Computed values

Ta₇Ge₄ (C2/m, #12) by r2SCAN meta-GGA -> V/N 16.7 Å3/atom
NiTe₂(0001) surface (R-3m, #166), spin-paired calculation by r2SCAN+rVV10 -> surface energy γ 0.26 J m⁻²
Nb4Mn6NiBe (P-3m1) by r2SCAN meta-GGA -> maximum local magnetic moment 2.96 Bohr magnetons, μ_0M 0.00 T, Fermi-level spin polarization magnitude 0.00 %, energy gain of the FM state over the most stable alternative spin configuration -123.1 meV per magnetic atom
PtSiO₄ (Pnc2, #30) by r2SCAN meta-GGA -> mass per unit volume 8.68 g cm⁻³, energy relative to competing phases 169 meV per atom, E_coh 5.27 eV/atom
Ti₄MoC₃N₂ (P6₃/mmc, #194) by r2SCAN meta-GGA -> formation enthalpy -1.23 eV/atom
Gd₂Ni₂O₅ (P-1, #2) by r2SCAN+U -> formation enthalpy -2.56 eV/atom
LiPaUO₆ (C2/m, #12) by r2SCAN meta-GGA -> formation enthalpy -3.33 eV/atom
Cu₂O(SO₄) (C2/c, #15), transition: Néel by HSE06 fit to orders, Monte Carlo -> T_N from exchange constants fitted to HSE06 energies of spin configurations 38 K